First-principles data

Formula & System & Method & Remark & Ground-state intrinsic atomic orbital (IAO) charge on the fluorine atom [e] \\
\hline
N-incorporated SiO$_2$ on Si(001) & added F atom (bonded to 1 Si at 1.60 Å; 0.1 Å into the amorphous SiO2 from the interface) at a Si dangling bond (backed by three Si) with added F (charge 0; 0.6 Å into the Si from the interface) in a stack & HSE06 & one small model of the interface & -0.53 \\